Q: What does PW91 give for NbAs (I41md) (remark: doubtful: it includes the strain energy of another functional's geometry)?
A: The ΔEf is -0.69 eV/atom.

Q: What does PBEsol give for hexagonal CoCu (P-6m2)?
A: The electronic density of states near the Fermi level (within about 0.2 eV) is 1.060 states/eV per atom, the mean magnitude of the group velocity on the Fermi surface is 3.017 10⁵ m/s, the spin polarization near EF is -67.36 %, the shear modulus (VRH average) is 72.49 GPa, the isotropic Young's modulus in the Voigt–Reuss–Hill (VRH) scheme is 193.2 GPa and the elastic stiffness coefficient c11 is 321.4 GPa.

Q: What does SevenNet-0 (machine-learned potential) give for tetragonal NbWRh3Co3 (P-4m2)?
A: The ΔEf is -0.21 eV/atom.

Task: estimate the PET-OMat-S+D3(BJ) (machine-learned potential) result for trigonal WMoS2Se2 (P3m1) (+2% biaxial strain in the (0001) plane, other dimensions held).
Answer: wavenumber of the lowest-lying optical phonon at the Brillouin zone centre (negative if imaginary) 14.47 cm-1

Task: estimate the PET-OMat-S+D3(BJ) (machine-learned potential) result for rhombohedral LiAgCl2 (R3m).
Answer: elastic stiffness coefficient c44 3.96 GPa, Poisson's ratio from the Hill-averaged bulk and shear moduli 0.429, longitudinal sound speed in the polycrystalline material 3.124 km s⁻¹, isotropic aggregate VS 1.102 km s⁻¹ and Debye temperature from elastic wave velocities 131.8 K

Task: estimate the HSE06@PBE result for a nanosheet of Mg2SnSe6S.
Answer: theoretical bandgap 2.44 eV

Task: estimate the PBE result for rhombohedral Fe3SnGe (R3m) (-2.25% biaxial strain in the (0001) plane, other dimensions held).
Answer: mean nearest-neighbour distance 2.517 Å, shortest center-to-vertex distance in the Sn coordination polyhedron 2.546 Å and longest Sn–neighbour distance in the first coordination sphere 2.784 Å

Task: estimate the AM05 result for cubic SrZrO3 (+3% biaxial strain in the (111) plane, other dimensions held).
Answer: theoretical direct band gap 3.308 eV